First-principles data

When a Si atom (bonded to 4 Si at 2.34 to 2.63 Å; 2.1 Å from the defect's centre; 3.5 Å into the Si0.75Ge0.25 from the interface) at a Ge vacancy (charge 0; 2.1 Å into the Si0.75Ge0.25 from the interface) in a stack of SiO$_{2}$ on the (001) surface of Si$_{0.75}$Ge$_{0.25}$ constrained in plane to the silicon lattice is calculated with r²SCAN ΔSCF on HSE06 geometries (remark: atoms' shifts narrowly missed their lab check; one small model of the interface; the alloy is an ordered stand-in; the frozen core made Si's shifts 12% too large in test molecules), the Si 2p binding energy minus its average over interior sites of the Si$_{0.75}$Ge$_{0.25}$ without the defect is -0.45 eV.

We ran PBEsol ΔSCF on HSE06 geometries on a Si atom (bonded to 1 F at 1.62 Å and 3 Si at 2.34 to 2.46 Å; bonded to the added F; 1.2 Å into the Si from the interface) at an O vacancy with added 2 F (charge 0; 1.5 Å into the amorphous Si4O5N2 from the interface) in a stack of Si4O5N2 on Si(001) (remark: atoms' shifts narrowly missed their lab check; one small model of the interface; the frozen core made Si's shifts 12% too large in test molecules) and found that its ΔBE (Si 2p, same atom, with defect minus without) is 0.13 eV, its initial-state contribution to the Si 2p core-level shift relative to the same atom without the defect is 0.11 eV and its screening part of the defect-induced Si 2p core-level shift (same atom, with vs. without the defect) is 0.02 eV.

When a Si atom (bonded to 4 Si at 2.34 to 2.37 Å; 3.8 Å from the defect's centre; 6.5 Å into the Si from the other interface) at a Si vacancy (charge 0; 8.6 Å into the Si from the interface) in a stack of SiO2 on Si(110) is calculated with PBEsol ΔSCF on HSE06 geometries (remark: atoms' shifts narrowly missed their lab check; one small model of the interface; the frozen core made Si's shifts 12% too large in test molecules), the ΔE$_{B}$(Si 2p) referenced to the mean E$_{B}$ inside the Si without the defect is -0.09 eV, the initial-state contribution to the Si 2p core-level shift relative to the mean line position inside the defect-free Si is -0.04 eV and the screening contribution to the Si 2p binding-energy shift with respect to the average inside the silicon without the defect is -0.05 eV.

We ran PBEsol ΔSCF on HSE06 geometries on a Si atom (bonded to 3 O at 1.62 to 1.68 Å and 1 Si at 2.48 Å; 1.3 Å from the defect's centre; 3.9 Å into the amorphous SiO2 from the interface) at an O vacancy (charge 0; 5.1 Å into the amorphous SiO2 from the interface) in a stack of Si$_{3}$N$_{4}$ with an overlayer of SiO$_{2}$ (remark: atoms' shifts narrowly missed their lab check; one small model of the interface; the frozen core made Si's shifts 12% too large in test molecules) and found that its ΔBE (Si 2p, same atom, with defect minus without) is -0.55 eV, its initial-state contribution to the Si 2p core-level shift relative to the same atom without the defect is -0.04 eV and its screening part of the defect-induced Si 2p core-level shift (same atom, with vs. without the defect) is -0.51 eV.

When $\mathrm{Si_{Zr}}$–$\mathrm{Mg_{Zr}}$ in m-ZrO$_{2}$ (charge -2, atom: Si with 4 O at 1.64 to 1.73 Å and 1 Mg at 2.87 Å, part of the defect) is calculated with HSE06 ΔSCF on r²SCAN geometries (remark: such values missed their lab check; the frozen core may make Si's shifts 10 to 20% too large), the Si 2p binding energy minus that of silicon substituting for zirconium in charge state 0 is -0.70 eV.

When $\mathrm{H_{i}}$–$\mathrm{S_{C}}$ in 4H-SiC [#186] (4H polytype, charge +1, on the C site with 4 Si at 1.89 Å, atom: Si with 1 H at 1.50 Å, 3 C at 1.86 Å and 1 S at 2.34 Å, 1.5 Å from the defect) is calculated with PBEsol ΔSCF on r²SCAN geometries (remark: such values missed their lab check; the frozen core may make Si's shifts 10 to 20% too large), the silicon 2p core-electron binding energy minus its value at the same site in the defect-free lattice is 0.09 eV and the Si 2p core-level binding energy shift relative to the average over Si sites in the perfect crystal is 0.12 eV.

When a Si atom (bonded to 3 N at 1.73 to 1.77 Å and 1 Si at 2.38 Å; 1.4 Å from the defect's centre; 5.7 Å into the amorphous Si3N4 from the interface at the N face (000-1) of GaN) at an N vacancy (charge +1; 5.3 Å into the amorphous Si3N4 from the interface at the N face (000-1) of GaN) in a stack of Si3N4 on the polar faces of GaN is calculated with PBEsol ΔSCF on HSE06 geometries (remark: atoms' shifts narrowly missed their lab check; one small model of the interface; includes a wider rearrangement of the stack; atoms move off their sites; a bond of the stack has broken; the frozen core made Si's shifts 12% too large in test molecules), the Si 2p binding energy shift relative to the average inside the defect-free amorphous Si$_{3}$N$_{4}$ is -0.58 eV, the initial-state (IS) core-level shift ΔE$_{IS}$ of Si 2p, with the mean binding energy inside the defect-free amorphous Si$_{3}$N$_{4}$ taken as zero is -0.26 eV and the Si 2p final-state shift, referenced to the mean peak position in the interior of the pristine amorphous Si$_{3}$N$_{4}$ is -0.32 eV.

When a Si atom (bonded to 2 O at 1.62 to 1.84 Å and 2 C at 1.85 to 1.87 Å; 1.9 Å from the defect's centre; 0.7 Å into the 4H-SiC from the interface) at a C vacancy (charge +2; 0.8 Å into the 4H-SiC from the interface) in a stack of SiO2 on 4H-SiC(11-20) is calculated with PBEsol ΔSCF on HSE06 geometries (remark: atoms' shifts narrowly missed their lab check; one small model of the interface; atoms move off their sites; the frozen core made Si's shifts 12% too large in test molecules), the ΔBE (Si 2p, same atom, with defect minus without) is 2.00 eV, the initial-state contribution to the Si 2p core-level shift relative to the same atom without the defect is 1.91 eV and the screening part of the defect-induced Si 2p core-level shift (same atom, with vs. without the defect) is 0.09 eV.

We ran r²SCAN ΔSCF on HSE06 geometries on a Si atom (bonded to 3 O at 1.61 to 1.72 Å; 1.4 Å from the defect's centre; 6.5 Å into the amorphous SiO2 from the other interface) at an O vacancy (charge 0; 5.9 Å into the amorphous SiO2 from the interface) in a stack of amorphous Al$_{2}$O$_{3}$ on an amorphous SiO$_{2}$ substrate (remark: atoms' shifts narrowly missed their lab check; one small model of the interface; the frozen core made Si's shifts 12% too large in test molecules) and found that its Si 2p binding energy shift relative to the average inside the defect-free amorphous SiO$_{2}$ is -0.55 eV.

We ran PBEsol ΔSCF on r²SCAN geometries on a Si atom (bonded to 4 O at 1.61 to 1.62 Å; 4.3 Å into the amorphous SiO2 from the electrode's outer plane) in a stack of pair of Pt(111) electrodes separated by amorphous SiO$_{2}$ (remark: atoms' shifts narrowly missed their lab check; one small model of the interface; the stack has a lower, rebuilt form; the shift's zero is unsure by a few tenths of an eV; the frozen core made Si's shifts 12% too large in test molecules) and found that its core-level shift (CLS) of Si 2p from its mean binding energy in amorphous SiO$_{2}$ between 3 and 5.5 Å from the metal is 0.33 eV, its initial-state Si 2p core-level BE shift (zero at the mean line 3–5.5 Å from the metal in amorphous SiO$_{2}$) is 0.25 eV and its final-state part of the Si 2p CLS (vs. a-SiO$_{2}$ mean, 3–5.5 Å from the metal) is 0.08 eV.

When $\mathrm{V_{O}}$–$\mathrm{La_{Hf}}$ in hafnon (HfSiO$_{4}$) (charge -1, atom: Si with 3 O at 1.67 to 1.69 Å, 1.4 Å from the defect) is calculated with r²SCAN ΔSCF (remark: such values missed their lab check; the frozen core may make Si's shifts 10 to 20% too large), the ΔE$_{B}$(Si 2p) relative to the perfect crystal is -1.65 eV, the initial-state contribution to the Si 2p core-level shift relative to the perfect crystal is -1.04 eV and the final-state contribution to the Si 2p core-level shift relative to the perfect crystal is -0.61 eV.

We ran HSE06 ΔSCF on r²SCAN geometries on $\mathrm{Zn_{Si}}$–$\mathrm{Pt_{Si}}$ in Si-I (charge 0, atom: Si with 1 Pt at 2.35 Å and 3 Si at 2.37 to 2.38 Å, 2.3 Å from the defect) (remark: such values missed their lab check; one k-point can split like atoms by about 0.3 eV; the frozen core may make Si's shifts 10 to 20% too large) and found that its ΔE$_{B}$(Si 2p) relative to the perfect crystal is 0.29 eV.

When a Si atom (bonded to 1 H at 1.48 Å, 2 Si at 2.32 to 2.33 Å and 1 Ge at 2.38 Å; bonded to the added H; 1.6 Å into the Si0.75Ge0.25 from the Si0.75Ge0.25/SiO2 interface at the channel's upper face) at a Si vacancy with added 2 H (charge 0; 2.5 Å into the Si0.75Ge0.25 from the Si0.75Ge0.25/SiO2 interface at the channel's upper face) in a stack of HfO2/SiO2 on Si0.75Ge0.25(001) strained to Si is calculated with HSE06 ΔSCF (remark: atoms' shifts narrowly missed their lab check; one small model of the interface; the alloy is an ordered stand-in; the frozen core made Si's shifts 12% too large in test molecules), the ΔBE (Si 2p, same atom, with defect minus without) is -0.05 eV.

We ran r²SCAN ΔSCF on $\mathrm{Si_{C}}$–$\mathrm{Al_{C}}$ in diamond (C) (charge +1, atom: Si with 3 C at 1.79 Å and 1 Al at 2.22 Å, part of the defect) (remark: such values missed their lab check; one k-point can split like atoms by about 0.3 eV; the frozen core may make Si's shifts 10 to 20% too large) and found that its Si 2p binding energy minus that of silicon substituting for carbon in charge state 0 is 1.61 eV, its initial-state Si 2p binding-energy shift with respect to the Si_C defect with charge 0 is 1.98 eV and its final-state component of the Si 2p CLS (vs. Si_C with q = 0) is -0.37 eV.

We ran HSE06 ΔSCF on a Si atom (bonded to 4 O at 1.57 to 1.73 Å; 2.1 Å from the defect's centre; 1.6 Å into the amorphous SiO2 from the interface) at an O vacancy (charge +2; 3.1 Å into the amorphous SiO2 from the interface) in a stack of amorphous Hf0.5Zr0.5O2 on amorphous SiO2 (remark: atoms' shifts narrowly missed their lab check; one small model of the interface; includes a wider rearrangement of the stack; the frozen core made Si's shifts 12% too large in test molecules) and found that its Si 2p binding energy shift relative to the average inside the defect-free amorphous SiO$_{2}$ is 0.76 eV.

We ran PBEsol ΔSCF on r²SCAN geometries on $\mathrm{Si_{B}}$–$\mathrm{N_{B}}$ in h-BN (at the measured lattice, charge +1, atom: Si with 4 N at 1.66 to 1.94 Å, part of the defect) (remark: such values missed their lab check; the frozen core may make Si's shifts 10 to 20% too large) and found that its Si 2p binding energy minus that of silicon substituting for boron in charge state +1 is 0.09 eV.

When a Si atom (bonded to 1 O at 1.70 Å and 2 Si at 2.42 to 2.43 Å; 0.0 Å from the defect's centre; 0.1 Å into the Si from the Si/SiO2 interface at the channel's lower face) at a Si dangling bond (backed by two Si and one O) (charge -1; 0.1 Å into the Si from the Si/SiO2 interface at the channel's lower face) in a stack of Hf$_{0.5}$Zr$_{0.5}$O$_{2}$/SiO$_{2}$/Si(001) is calculated with HSE06 ΔSCF (remark: atoms' shifts narrowly missed their lab check; one small model of the interface; the frozen core made Si's shifts 12% too large in test molecules), the ΔE$_{B}$(Si 2p) referenced to the mean E$_{B}$ inside the Si without the defect is -0.57 eV.

When a Si atom (bonded to 1 O at 1.68 Å and 3 Si at 2.39 to 2.49 Å; 1.3 Å from the defect's centre; 0.3 Å into the Si from the Si/SiO2 interface at the channel's upper face) at an O vacancy (charge 0; 0.1 Å into the amorphous SiO2 from the Si/SiO2 interface at the channel's upper face) in a stack of HfO$_{2}$/SiO$_{2}$/Si(001) is calculated with PBEsol ΔSCF on HSE06 geometries (remark: atoms' shifts narrowly missed their lab check; one small model of the interface; the frozen core made Si's shifts 12% too large in test molecules), the ΔE$_{B}$(Si 2p) referenced to the mean E$_{B}$ inside the Si without the defect is 1.22 eV, the initial-state contribution to the Si 2p core-level shift relative to the mean line position inside the defect-free Si is 1.00 eV and the screening contribution to the Si 2p binding-energy shift with respect to the average inside the silicon without the defect is 0.22 eV.